amorphous Mo2C with one Mo atom replaced by Au (avg. over sites) was studied in DFT (r2SCAN) (remark: a learned potential made the glass), where its Bader charge of Au equals -0.82 e, its Bader volume of Au equals 18.5 Å³, its magnetic moment of Au equals 0 μB and its distance from Au to its nearest atom equals 2.41 Å.